r2SCAN ΔSCF on r2SCAN+rVV10 geometries gives a surface Hf atom (bonded to 5 O, and to O of the adsorbate; 1.4 Å below the adsorbate-free surface's top heavy atom) beside reacted CoCp(CO)2 (turned into C7H7CoNO2 (with NH2 from the slab, on Hf)) on aminated (001) surface of monoclinic HfO2 with 3.8 bridging NH2 and 3.8 bridging OH groups per nm² (coverage 0.95 per nm²) (remark: its lab check passed, but had no case like this; the surface is metastable, as it has a lower form; other products may be lower; less sure, as electrons probably drifted into a level that the hole pulls down; less sure for a transition metal in a compound) a Hf 4f7/2 CLS relative to the substrate component of -0.05 eV and a Hf 4f7/2 XPS shift due to final-state effects, measured from the substrate's own peak of 0.10 eV.